intermetallic MnFe6Al5 (Cmmm)
functional: HSE06
theoretical E_gap: 0.00 eV